First-principles data

With r²SCAN, we obtain for Na$_{2}$MgGaF$_{7}$ (space group Imma) a nearest neighbours (Ga–F) of 1.88 Å, a nearest neighbours (Mg–F) of 1.93 Å and a nearest neighbours (Na–F) of 2.21 Å.
Calculations on Zr$_{7}$Ta (space group Fm$\bar{3}$m) with r²SCAN yield a nearest neighbours (Zr–Ta) of 3.17 Å and a nearest neighbours (Zr–Zr) of 3.17 Å.
Calculations on CrFe$_{3}$Pd$_{6}$ (space group P2$_{1}$/m) with r²SCAN yield a nearest neighbours (Fe–Fe) of 2.60 Å, a nearest neighbours (Fe–Pd) of 2.63 Å and a nearest neighbours (Cr–Pd) of 2.65 Å.
With r²SCAN, we obtain for La$_{3}$Ni$_{2}$In$_{4}$ (space group C2/m) a nearest neighbours (Ni–In) of 2.69 Å, a nearest neighbours (La–Ni) of 3.03 Å and a nearest neighbours (La–In) of 3.15 Å.
Calculations on ordered Rb$_{0.875}$Na$_{0.125}$Si (space group Pa$\bar{3}$) with r²SCAN yield a nearest neighbours (Si–Si) of 2.39 Å, a nearest neighbours (Na–Si) of 2.93 Å and a nearest neighbours (Rb–Si) of 3.51 Å.
With r²SCAN, we obtain for Li2PdSe2 (space group Cmc21) a nearest neighbours (Pd–Se) of 2.48 Å and a nearest neighbours (Li–Se) of 2.59 Å.
Calculations on BiAlSe$_{2}$ (space group R$\bar{3}$m) with r2SCAN+rVV10 yield a nearest neighbours (Al–Se) of 2.53 Å and a nearest neighbours (Bi–Se) of 2.89 Å.
Calculations on Sc$_{4}$CuS$_{2}$ (space group Cmcm) with r²SCAN yield a nearest neighbours (Sc–S) of 2.54 Å and a nearest neighbours (Sc–Cu) of 2.68 Å.
With r2SCAN+rVV10, we obtain for C$_{7}$H$_{7}$NO$_{3}$ (space group P$\bar{1}$) a nearest neighbours (H–N) of 1.03 Å, a nearest neighbours (C–H) of 1.08 Å, a nearest neighbours (C–O) of 1.22 Å, a nearest neighbours (C–N) of 1.35 Å and a nearest neighbours (C–C) of 1.39 Å.
With r2SCAN+U, we obtain for CaBiFe$_{2}$O$_{6}$ (space group R3) a nearest neighbours (Fe–O) of 1.96 Å, a nearest neighbours (Bi–O) of 2.26 Å and a nearest neighbours (Ca–O) of 2.32 Å.
With r2SCAN+rVV10, we obtain for LaY$_{2}$As$_{3}$ (space group P$\bar{3}$m1) a nearest neighbours (Y–As) of 2.93 Å and a nearest neighbours (La–As) of 3.04 Å.
Calculations on LiPuClF4 (space group C2/m) with r²SCAN yield a nearest neighbours (Li–F) of 1.81 Å, a nearest neighbours (Pu–F) of 2.11 Å and a nearest neighbours (Pu–Cl) of 2.76 Å.
With r2SCAN+rVV10, we obtain for C$_{14}$H$_{10}$BrN$_{3}$O$_{3}$ (space group P1) a nearest neighbours (C–Br) of 1.89 Å.
Calculations on Cs$_{3}$TbEr$_{2}$Se$_{6}$ (space group C2/m) with r2SCAN+rVV10 yield a nearest neighbours (Er–Se) of 2.86 Å, a nearest neighbours (Tb–Se) of 2.89 Å and a nearest neighbours (Cs–Se) of 3.54 Å.
With r²SCAN, we obtain for Ni15PtGe4 (space group P4/mmm) a nearest neighbours (Ni–Ge) of 2.49 Å, a nearest neighbours (Ni–Ni) of 2.49 Å and a nearest neighbours (Ni–Pt) of 2.52 Å.
With r²SCAN, we obtain for Ni6InBi (space group P4/mmm) a nearest neighbours (Ni–In) of 2.62 Å, a nearest neighbours (Ni–Ni) of 2.62 Å and a nearest neighbours (Ni–Bi) of 2.64 Å.
Calculations on Ba$_{2}$BiAs$_{2}$ (space group Immm) with r2SCAN+rVV10 yield a nearest neighbours (As–As) of 2.64 Å, a nearest neighbours (Bi–As) of 3.17 Å and a nearest neighbours (Ba–As) of 3.40 Å.
With r²SCAN, we obtain for PdAg$_{14}$Au (space group Amm2) a nearest neighbours (Ag–Ag) of 2.88 Å, a nearest neighbours (Ag–Au) of 2.88 Å and a nearest neighbours (Pd–Ag) of 2.88 Å.
With r²SCAN, we obtain for Au$_{4}$ZnIn (space group Imma) a nearest neighbours (Au–Zn) of 2.65 Å and a nearest neighbours (Au–In) of 2.89 Å.
With r²SCAN, we obtain for GeSi (space group C2/m) a nearest neighbours (Si–Si) of 2.32 Å and a nearest neighbours (Ge–Si) of 2.37 Å.
With r2SCAN+rVV10, we obtain for C$_{14}$H$_{14}$Cl$_{2}$N$_{4}$O$_{4}$ (space group P2$_{1}$/c) a nearest neighbours (H–N) of 1.01 Å, a nearest neighbours (C–H) of 1.08 Å, a nearest neighbours (H–O) of 1.08 Å, a nearest neighbours (C–O) of 1.23 Å, a nearest neighbours (C–C) of 1.33 Å and a nearest neighbours (C–N) of 1.34 Å.
Calculations on CaPt5B2 (space group Immm) with r²SCAN yield a nearest neighbours (Pt–B) of 2.09 Å and a nearest neighbours (Ca–Pt) of 3.06 Å.
With r²SCAN, we obtain for LaYNi2B2N2 (space group P4mm) a nearest neighbours (B–N) of 1.45 Å, a nearest neighbours (Ni–B) of 2.12 Å, a nearest neighbours (Y–N) of 2.44 Å and a nearest neighbours (La–N) of 2.49 Å.
With r2SCAN+rVV10, we obtain for rock salt LuTe a nearest neighbours (Lu–Te) of 3.00 Å.